cubic GaP [F-43m, cubic], Mg substituting for Ga at the P core of the Lomer edge dislocation, Burgers vector 1/2⟨110⟩, line along ⟨110⟩, glide plane (001), core structure: 5/7 ring, one defect per 15.4 Å of line / DFT (r2SCAN) (remark: this method missed its lab check in Si; includes the potential of a charged line, which depends on the cell; the crystal between the cell's cores is strongly sheared) / binding energy to the dislocation (positive if they attract, charge -1): 1.36 eV
cubic ZnS [F-43m, cubic], substitutional O on the S site at the S-core 30° Shockley partial, Burgers vector 1/6⟨112⟩, line along ⟨110⟩, glide plane (111), core structure: glide set, unreconstructed, one defect per 15.2 Å of line / HSE06 on r2SCAN geometries (remark: the same calculation in r2SCAN missed its lab check in Si) / binding energy to the dislocation (positive if they attract, Fermi level 1.42 eV above the valence band): 0.71 eV / binding energy to the dislocation (positive if they attract, Fermi level 3.14 eV above the valence band): 0.71 eV
hexagonal SiC [P6_3mc, hexagonal], substitutional Cr on the Si site at a pure-edge threading dislocation (b = a), 4H polytype, Burgers vector 1/3⟨11-20⟩, line along [0001], glide plane (1-100), lowest core structure found, one defect per 10.1 Å of line / dielectric-dependent r2SCAN hybrid on r2SCAN geometries (remark: the same calculation in r2SCAN missed its lab check in Si; may not be converged with the cell's size; a better reconstructed core would probably bind less) / binding energy to the dislocation (positive if they attract, Fermi level at mid-gap, charge -1 at the core and 0 in the bulk): 2.55 eV
hexagonal GaN [P6_3mc, hexagonal], Co substituting for Ga at an undissociated basal screw dislocation, Burgers vector 1/3⟨11-20⟩, line along ⟨11-20⟩, core structure: shuffle set, in the middle of a six-membered ring, one defect per 12.7 Å of line / HSE06 on r2SCAN geometries (remark: the same calculation in r2SCAN missed its lab check in Si) / binding energy to the dislocation (positive if they attract, charge -1): 0.67 eV / binding energy to the dislocation (positive if they attract, charge +1): 1.09 eV / binding energy to the dislocation (positive if they attract, charge 0): 0.49 eV
cubic GaAs [F-43m, cubic], fluorine interstitial at the Ga-core 90-degree Shockley partial, Burgers vector 1/6⟨112⟩, line along ⟨110⟩, glide plane (111), core structure: glide set, with the double-period reconstruction, one defect per 16.0 Å of line / HSE06 on r2SCAN geometries (remark: the same calculation in r2SCAN missed its lab check in Si; includes the potential of a charged line, which depends on the cell) / binding energy to the dislocation (positive if they attract, Fermi level at mid-gap, charge +1 at the core and -1 in the bulk): 1.73 eV
cubic AlSb [F-43m, cubic], Au_Al at the Sb core of the 30° Shockley partial dislocation, Burgers vector 1/6⟨112⟩, line along ⟨110⟩, glide plane (111), core structure: glide set, with its core atoms paired along the line, one defect per 17.5 Å of line / HSE06 on r2SCAN geometries (remark: the same calculation in r2SCAN missed its lab check in Si; includes the potential of a charged line, which depends on the cell) / binding energy to the dislocation (positive if they attract, Fermi level 0.14 eV above the valence band): 1.13 eV / binding energy to the dislocation (positive if they attract, Fermi level 1.01 eV above the valence band): 0.71 eV
cubic Ge [Fd-3m, cubic], 90° Shockley partial dislocation with an Ge interstitial, Burgers vector 1/6⟨112⟩, line along ⟨110⟩, glide plane (111), core structure: glide set, with the single-period reconstruction, one defect per 16.1 Å of line / dielectric-dependent r2SCAN hybrid on r2SCAN geometries (remark: the same calculation in r2SCAN missed its lab check in Si; may include the metastable core's own relaxation; an electronic state is unsure) / binding energy to the dislocation (positive if they attract, charge 0): 2.37 eV
cubic InP [F-43m, cubic], fluorine interstitial at the In-core 90-degree Shockley partial, Burgers vector 1/6⟨112⟩, line along ⟨110⟩, glide plane (111), core structure: glide set, with the double-period reconstruction, one defect per 16.7 Å of line / HSE06 on r2SCAN geometries (remark: the same calculation in r2SCAN missed its lab check in Si; includes the potential of a charged line, which depends on the cell) / binding energy to the dislocation (positive if they attract, Fermi level 64% of the way up the gap, charge +1 at the core and -1 in the bulk): 1.50 eV / binding energy to the dislocation (positive if they attract, charge +1): 2.47 eV
Si [Fd-3m], interstitial Pd at the 30° Shockley partial, Burgers vector 1/6⟨112⟩, line along ⟨110⟩, glide plane (111), core structure: glide set, with its core atoms paired along the line, one defect per 15.4 Å of line / DFT (r2SCAN) (remark: this method missed its lab check) / binding energy to the dislocation (positive if they attract, charge 0): 0.78 eV
hexagonal Zr [P6_3/mmc, hexagonal], Ag_Zr at an edge ⟨a⟩ dislocation with a prismatic glide plane, Burgers vector 1/3⟨11-20⟩, line along [0001], glide plane (1-100), one defect per 10.2 Å of line / r2SCAN on PBEsol geometries (remark: this method missed its lab check in other metals) / binding energy to the dislocation (positive if they attract): 0.63 eV
BAs [F-43m], Cd on B's site at the As core of the 90° Shockley partial, Burgers vector 1/6⟨112⟩, line along ⟨110⟩, glide plane (111), core structure: glide set, with the double-period reconstruction, one defect per 13.5 Å of line / DFT (r2SCAN) (remark: this method missed its lab check in Si; the clean dislocation would itself be charged; includes the potential of a charged line, which depends on the cell) / binding energy to the dislocation (positive if they attract, charge -1): 2.44 eV
cubic GaSb [F-43m, cubic], V_Ga defect at the 30° Shockley partial with Ga core, Burgers vector 1/6⟨112⟩, line along ⟨110⟩, glide plane (111), core structure: glide set, with its core atoms paired along the line, one defect per 17.3 Å of line / HSE06 on r2SCAN geometries (remark: the same calculation in r2SCAN missed its lab check in Si; an electronic state is unsure) / binding energy to the dislocation (positive if they attract, charge 0): 1.45 eV
cubic CdTe [F-43m, cubic], Cd vacancy at the Te-core 30° Shockley partial, Burgers vector 1/6⟨112⟩, line along ⟨110⟩, glide plane (111), lowest core structure found, one defect per 18.5 Å of line / DFT (r2SCAN) (remark: this method missed its lab check in Si) / binding energy to the dislocation (positive if they attract, Fermi level 0.51 eV above the valence band): 0.92 eV / binding energy to the dislocation (positive if they attract, Fermi level 1.12 eV above the valence band): -0.30 eV
cubic C [Fd-3m, cubic], interstitial nitrogen atom at a pure-edge Lomer dislocation, Burgers vector 1/2⟨110⟩, line along ⟨110⟩, glide plane (001), core structure: 5/7 ring, one defect per 10.1 Å of line / HSE06 on r2SCAN geometries (remark: the same calculation in r2SCAN missed its lab check in Si; the crystal between the cell's cores is strongly sheared) / binding energy to the dislocation (positive if they attract, Fermi level 0.03 eV above the valence band): 6.29 eV / binding energy to the dislocation (positive if they attract, Fermi level 4.49 eV above the valence band): 8.61 eV
hexagonal AlN [P6_3mc, hexagonal], Sc replacing Al at a mixed edge–screw threading dislocation with an a+c Burgers vector, Burgers vector 1/3⟨11-23⟩, line along [0001], glide plane (1-100), lowest core structure found, one defect per 10.0 Å of line / DFT (r2SCAN) (remark: this method missed its lab check in Si; may not be converged with the cell's size) / binding energy to the dislocation (positive if they attract, charge 0): 1.49 eV